compound; system; functional; remark; highest temperature of the ALD window (scanned from 50 to 400 °C) [°C]
thermal ALD of Rh on Rh(211) from Rh(hfac)(CO)2, then N2H4; doses: 10 Pa for 2 s then 100 Pa for 10 s, with 5 s purges, hfac: hexafluoroacetylacetonate; a mean-field microkinetic model on r2SCAN+rVV10//rev-vdW-DF2 (worse than guessing on published processes); "this model missed its lab check; every site acts as a step edge in the model; the precursor already loosens a ligand as it lands; the model has no sink for the precursor's carbon, so any that stays limits growth; no sign that the precursor is stable; the slab's lower magnetic state isn't used"; 400